Ni$_{9}$AlSn$_{2}$ (space group I4/mmm), 67% unlike-species pairs, I4/mmm ordering; PET-OMat-S (machine-learned potential); formation energy: -0.3 eV per atom
Ca$_{2}$SiSe$_{4}$ (space group P2$_{1}$/m); PBEsol; formation energy: -1.3 eV per atom